Mg2Zn3O5 (space group I-4m2, tetragonal), -1.5% uniaxial strain along [001] by rigid-ion Morse (force field) -> E_strain 0.303 meV per atom, tension-positive uniaxial stress -0.519 GPa
CoNi3Si8 (space group C2/m), +3.6% shear strain between [010] and [100] by GFN1-xTB (tight binding) -> E_strain -6.382 meV per atom, shear stress 0.338 GPa
NaCl-type SrTe, +1.2% uniaxial strain along [001] by PBE -> E_strain 1.111 meV per atom, tension-positive uniaxial stress 0.805 GPa
MgCdTi2O6 (space group R3, rhombohedral), +1.2% uniaxial strain along [1-100] by SevenNet-l3i5 (machine-learned potential) -> E_strain 0.965 meV per atom, tension-positive uniaxial stress 2.274 GPa
CdHgSSe (space group Pmm2), +1.2% biaxial strain in the (001) plane by r2SCAN -> E_strain 0.910 meV per atom, direction-averaged in-plane stress σ_ip (positive for tension) 0.485 GPa
KLiHI (space group P4mm, tetragonal), +1.5% biaxial strain in the (100) plane by PBE+D3(BJ) -> E_strain 1.813 meV per atom, direction-averaged in-plane stress σ_ip (positive for tension) 0.706 GPa
CaCu5-type LaNi5 (space group P6/mmm), +3% biaxial strain in the (11-20) plane by PET-OMat-S (machine-learned potential) -> E_strain 15.98 meV per atom, direction-averaged in-plane stress σ_ip (positive for tension) 5.785 GPa
cubic perovskite BaZrO3, -1% biaxial strain in the (111) plane by PBE -> E_strain 2.946 meV per atom, direction-averaged in-plane stress σ_ip (positive for tension) -3.009 GPa
HfZrNi2Al2 (space group Amm2, orthorhombic), -2% biaxial strain in the (001) plane by PET-OMat-S (machine-learned potential) -> E_strain 8.932 meV per atom, direction-averaged in-plane stress σ_ip (positive for tension) -4.707 GPa
SrBaZr2O6 (space group P4/mmm, tetragonal), +1.5% uniaxial strain along [100] by rigid-ion Morse (force field) -> E_strain 3.453 meV per atom, tension-positive uniaxial stress 4.921 GPa
LiInO2 (space group I41/amd), +2.4% biaxial strain in the (001) plane by SCAN -> E_strain 7.892 meV per atom, direction-averaged in-plane stress σ_ip (positive for tension) 5.202 GPa
alpha2-Ti3Al, -2.25% biaxial strain in the (0001) plane, other dimensions held by MACE-MPA-0 (machine-learned potential) -> E_strain 18.69 meV per atom, direction-averaged in-plane stress σ_ip (positive for tension) -8.490 GPa
La2LuAlO6 (space group R-3, rhombohedral), -2.25% biaxial strain in the (0001) plane by PBE (remark: doubtful) -> E_strain 13.53 meV per atom
YPd3Ge (space group P4mm), +1% biaxial strain in the (001) plane by PET-MAD-S 1.6 (machine-learned potential) -> E_strain 1.372 meV per atom, direction-averaged in-plane stress σ_ip (positive for tension) 1.178 GPa
GeSb2Se4, two-dimensional (2D) nanosheet, -1% uniaxial strain in its plane, at right angles to a shortest lattice vector by LDA -> E_strain 0.614 meV per atom, in-plane uniaxial stress (+ tensile, − compressive) -1.037 N/m
h-BN, +1.2% uniaxial strain along [1-100] by rev-vdW-DF2 -> E_strain 3.224 meV per atom, tension-positive uniaxial stress 9.839 GPa
MgZnF4 (space group Cmmm, orthorhombic), -2.25% biaxial strain in the (001) plane by revPBE -> E_strain 5.779 meV per atom, direction-averaged in-plane stress σ_ip (positive for tension) -3.311 GPa
In6GaAlN8 (space group P3m1, trigonal), +3% biaxial strain in the (0001) plane by GFN1-xTB (tight binding) -> E_strain 13.02 meV per atom, direction-averaged in-plane stress σ_ip (positive for tension) 4.189 GPa
In4BP5 (space group Cm, monoclinic), -1% biaxial strain in the (001) plane by GFN1-xTB (tight binding) -> E_strain 1.530 meV per atom, direction-averaged in-plane stress σ_ip (positive for tension) -1.061 GPa
zinc-blende HgSe (space group F-43m), -1.2% biaxial strain in the (111) plane by PBEsol -> E_strain 2.262 meV per atom, direction-averaged in-plane stress σ_ip (positive for tension) -1.007 GPa
Al2AsSb (space group R3m, rhombohedral), +1.5% biaxial strain in the (0001) plane by PBE+D3(BJ) -> E_strain 4.433 meV per atom, direction-averaged in-plane stress σ_ip (positive for tension) 1.895 GPa
In4PAs3 (space group P-43m, cubic), +0.8% uniaxial strain along [111] by PBEsol -> E_strain 0.415 meV per atom, tension-positive uniaxial stress 0.672 GPa
Hf2PtNiGe2 (space group P-4m2, tetragonal), +2% biaxial strain in the (001) plane by PET-MAD-S 1.6 (machine-learned potential) -> E_strain 8.832 meV per atom, direction-averaged in-plane stress σ_ip (positive for tension) 3.915 GPa
Ir2Al9 (space group P21/c, monoclinic), -3.6% uniaxial strain along [001] by PET-OMat-S (machine-learned potential) -> E_strain 12.06 meV per atom, tension-positive uniaxial stress -6.551 GPa
InGaAsSb (space group Pmm2, orthorhombic), -1.2% biaxial strain in the (100) plane by PBE+D3 -> E_strain 2.871 meV per atom, direction-averaged in-plane stress σ_ip (positive for tension) -1.285 GPa
MgO (space group Fm-3m), +3% biaxial strain in the (111) plane, other dimensions held by LDA -> E_strain 20.93 meV per atom, direction-averaged in-plane stress σ_ip (positive for tension) 11.70 GPa
MoS2, two-dimensional (2D) nanosheet, -1% uniaxial strain along a shortest lattice vector by REBO (force field) -> E_strain 1.285 meV per atom, in-plane uniaxial stress (+ tensile, − compressive) -1.425 N/m
hexagonal MoP, +2.4% biaxial strain in the (0001) plane by PET-MAD-S 1.6 (machine-learned potential) -> E_strain 17.67 meV per atom, direction-averaged in-plane stress σ_ip (positive for tension) 8.064 GPa
Sr2VNbO6 (space group P4/mmm), -2.25% biaxial strain in the (001) plane by PET-OMat-S (machine-learned potential) -> E_strain 14.32 meV per atom, direction-averaged in-plane stress σ_ip (positive for tension) -8.045 GPa
WMoAgAl5 (space group P4/mmm, tetragonal), +3.6% biaxial strain in the (100) plane, other dimensions held by PET-MAD-S 1.6 (machine-learned potential) -> E_strain 35.37 meV per atom, direction-averaged in-plane stress σ_ip (positive for tension) 9.689 GPa
2H delafossite AgInO2, -2% biaxial strain in the (0001) plane by PBE -> E_strain 7.592 meV per atom, direction-averaged in-plane stress σ_ip (positive for tension) -3.905 GPa
SnSi3O8 (space group P2/m, monoclinic), +5.4% shear strain between [010] and [100] by CHGNet 0.3.0 (machine-learned potential) -> E_strain 10.93 meV per atom, shear stress 7.112 GPa